Computed values

Q: What does transition-state theory on optB88-vdW//r2SCAN+rVV10 give for the reaction O-H* + CoCp(CO)2 → O-Co(CO)2* + CpH (CoCp(CO)2 = dicarbonyl(cyclopentadienyl)cobalt) at a full inhibitor layer of acetic acid (bound by AcOH + OH* → C2H3O2* + H2O; 3.4 per nm²), less one molecule per cell, on amorphous SiO2 with 4.1 OH per nm² (1.45 nm² cell, gas at 10 Pa) (remark: not checked against measurements; one patch of a glass that a learned potential made; the slab has a lower form; with estimated vibrations)?
A: The base-10 logarithm of the per-site net rate in s⁻¹ at 150 °C, assuming no competing reactions is -14.3, the base-10 logarithm of the per-site net rate in s⁻¹ at 250 °C, assuming no competing reactions is -11.7 and the base-10 logarithm of the per-site net rate in s⁻¹ at 350 °C, assuming no competing reactions is -9.8.

Task: estimate the optB88-vdW//r2SCAN+rVV10 result for the reaction CCTBA → Co2(CO)5(C6H10)* + CO* (CCTBA = dicobalt hexacarbonyl tert-butylacetylene) at a full inhibitor layer of aniline (bound by aniline → C6H6N* + ½ H2; 1.9 per nm²) on clean Ru(0001) (surface cell area 1.57 nm²) (remark: not checked against measurements; from a constrained structure, not a true saddle; the top may be a constrained point on the way into the layer).
Answer: energy of the transition state with respect to the separated reactants -1.01 eV and shift of the transition-state energy by the inhibitor, inhibited less uninhibited surface, each at its best site 4.47 eV

Q: What does transition-state theory on rev-vdW-DF2//r2SCAN+rVV10 give for the reaction RuO4 → RuO3* + O* on Cu(100), with half a layer of Cl in fourfold hollows (c(2×2)) (1.01 nm² cell, gas at 10 Pa) (remark: this method missed its lab check on sticking probabilities; a higher saddle may lie on the way; other bonds change too; the saddle may be that of another motion; with estimated vibrations)?
A: The base-10 logarithm of the unimolecular rate constant from the adsorbed state in s⁻¹ at 250 °C is 2.5.

Task: estimate the transition-state theory on HSE06-D3(BJ)//r2SCAN+rVV10 result for the reaction O-H* + Hf(OiPr)4 → O-Hf(OiPr)3* + iPrOH (Hf(OiPr)4 = tetraisopropoxohafnium) at a full inhibitor layer of (dimethylamino)trimethylsilane (bound by SiMe3(NMe2) + H* → SiC3H9* + C2H7N; 2.5 per nm²) on a-HfO2 slab with 6.7 surface OH per nm² (surface cell area 1.19 nm², p = 10 Pa) (remark: not checked against measurements; a surface atom is drawn up, over an unknown barrier; crowded by its periodic images; from a constrained structure, not a true saddle; one patch of a glass that a learned potential made; the top may be a constrained point on the way into the layer; with estimated vibrations).
Answer: base-10 logarithm of the per-site net rate in s⁻¹ at 150 °C, assuming no competing reactions -6.7, base-10 logarithm of the per-site net rate in s⁻¹ at 250 °C, assuming no competing reactions -6.3 and base-10 logarithm of the per-site net rate in s⁻¹ at 350 °C, assuming no competing reactions -6.0

Task: estimate the r2SCAN+rVV10 result for tetrakis(dimethylamido)hafnium adsorbed on a full inhibitor layer of 1-octanethiol (bound by OctSH → C8H17S* + ½ H2; 6.1 per nm²), less one molecule per cell, on clean W(110) (surface cell area 1.48 nm²) (remark: not checked against measurements).
Answer: adsorption energy for molecular (undissociated) adsorption, negative if favorable -0.57 eV

Q: What does r2SCAN+rVV10 give for the reaction O-H* + Ru(PhEt)(Et-chd) → O-Ru(Et-chd)(PhEt·H)* (Ru(PhEt)(Et-chd) = (1-ethyl-1,4-cyclohexadiene)(ethylbenzene)ruthenium) on TiN(111), with a full layer of O in the places of the next N, and H on one O in three (0.93 nm² cell) (remark: this method missed its lab check on barriers; a higher saddle may lie on the way; a structure isn't fully relaxed; crowded by its periodic images)?
A: The activation barrier from the adsorbed state is 1.42 eV and the energy of the transition state with respect to the separated reactants is 0.02 eV.